{"compound": "strontium metasilicate (SrSiO3)", "space_group": "P-1, #2", "method": "r2SCAN meta-GGA", "effective electron mass along a direction 33° from [010] [m₀]": 0.45, "electron effective mass at 38° from the normal to the bc plane [m₀]": 0.51, "electron mass 21° off the ab-plane normal [m₀]": 0.52}
{"compound": "Tl2CdGeS4", "space_group": "I-42m", "method": "r2SCAN+rVV10", "ΔH_f [eV per atom]": -0.57}
{"compound": "Ga5InPd2", "space_group": "Immm, #71", "method": "r2SCAN meta-GGA", "remark": "metallic, and in good metals electrons carry most of the heat", "B/G": 5.00, "v_l [km/s]": 3.80, "transverse elastic wave velocity v_t [km/s]": 1.51, "average speed of sound [km/s]": 1.71, "Θ_D [K]": 196, "minimum lattice contribution to the thermal conductivity [W/mK]": 0.56}
{"compound": "LaPt4Ga", "space_group": "Cmmm", "method": "r2SCAN meta-GGA", "imaginary part of the dielectric constant due to interband transitions at 3 eV": 11, "imaginary part of the dielectric constant due to interband transitions at 5 eV": 7.3}
{"compound": "Ca3CoScO6", "space_group": "R-3c", "method": "r2SCAN+U", "bulk modulus K [GPa]": 142}
{"compound": "ScP2S6", "space_group": "R3", "method": "r2SCAN+rVV10", "ρλ product along the least favorable axis [×10⁻¹⁶ Ω m²]": 124}
{"compound": "RbS5Tl", "space_group": "Cm, #8", "method": "r2SCAN+rVV10", "electric field gradient V_zz at Rb [×10²¹ V/m²]": 5.06, "asymmetry parameter η of the Rb EFG tensor": 0.63, "magnitude of C_Q(Rb) [MHz]": 16.3, "highest zero-field quadrupole resonance frequency of the Rb nuclei [MHz]": 8.70, "electric field gradient V_zz at Tl [×10²¹ V/m²]": 8.82, "asymmetry parameter η of the Tl EFG tensor": 0.76}
{"compound": "NbS2", "space_group": "P1", "method": "r2SCAN+rVV10", "electronic DOS at the Fermi energy [per eV per atom]": 0.49}